Calculated properties

[HSE06] monoclinic hafnium oxide [P2_1/c], W_Hf–Mg_Hf, charge +1, spin 1/2, about C1 symmetry, nucleus: W with 7 O at 1.80 to 2.24 Å, part of the defect, 3.7 Å from the atom with the most spin (remark: transition-metal guests' couplings missed their lab check; this charge is never the stable one; the PAW potential made test molecules' isotropic parts too large; the isotropic part lacks core polarization; in a test radical the isotropic part was over 25% off the all-electron value): isotropic ¹⁸³W hyperfine coupling a = -0.16 MHz